rhombohedral TaTiCSi (R3m, #160) was studied in SevenNet-l3i5 (machine-learned potential), where its formation energy from the elements equals -0.74 eV/atom.